Calculated properties

* monoclinic Al6N3P2As (Pm): PBEsol density of states N(E) averaged over approximately EF ± 0.4 eV 0.058 states/eV per atom
* HfSnTe4 (P3m1), 2 + 2 superlattice: HSE06 density of states N(E) averaged over approximately EF ± 0.4 eV 0.216 states/eV per atom
* L12 ZrIr3: PBEsol density of states N(E) averaged over approximately EF ± 0.4 eV 0.723 states/eV per atom
* trigonal PdTeSe (P3m1), periodic 1/1 multilayer: HSEsol density of states N(E) averaged over approximately EF ± 0.4 eV 0.344 states/eV per atom
* hexagonal Ti2Ir2SiGe (P-6m2): r2SCAN density of states N(E) averaged over approximately EF ± 0.4 eV 0.635 states/eV per atom
* monoclinic HfTaTeSSe2 (Pm), periodic 1/1 multilayer: r2SCAN+rVV10 density of states N(E) averaged over approximately EF ± 0.4 eV 0.428 states/eV per atom
* tetragonal CoRuNiAl (P4/nmm), periodic 1/1 multilayer: TM density of states N(E) averaged over approximately EF ± 0.4 eV 0.920 states/eV per atom, spin polarisation of the electronic states near the Fermi level -7.65 %, maximum local spin moment 1.205 μB
* orthorhombic Ni4Si (Cmmm): LDA density of states N(E) averaged over approximately EF ± 0.4 eV 1.098 states/eV per atom
* trigonal Cu6InSn (P-3m1), periodic 2/2 multilayer: PBEsol density of states N(E) averaged over approximately EF ± 0.4 eV 0.294 states/eV per atom
* hexagonal SrPdAu4 (P-6m2): HSE06 density of states N(E) averaged over approximately EF ± 0.4 eV 0.216 states/eV per atom
* Ag2Pt (P-3m1): HSEsol density of states N(E) averaged over approximately EF ± 0.4 eV 0.280 states/eV per atom
* 1T-chromium ditelluride: r2SCAN+rVV10 density of states N(E) averaged over approximately EF ± 0.4 eV 0.467 states/eV per atom, spin polarisation of the electronic states near the Fermi level 30.96 %, maximum local spin moment 3.072 μB, local orbital moment on the most magnetic species 0.005 μB
* monoclinic YGaGe (P2/c), periodic 2/2 multilayer: PBEsol density of states N(E) averaged over approximately EF ± 0.4 eV 0.398 states/eV per atom
* hexagonal AgHgAl2O4 (P-6m2): PBEsol density of states N(E) averaged over approximately EF ± 0.4 eV 0.315 states/eV per atom
* tetragonal FeNi2W (P4/mmm): WC density of states N(E) averaged over approximately EF ± 0.4 eV 0.766 states/eV per atom
* rhombohedral ZnSnTe2 (R-3m), periodic 1/1 multilayer: SCAN density of states N(E) averaged over approximately EF ± 0.4 eV 0.286 states/eV per atom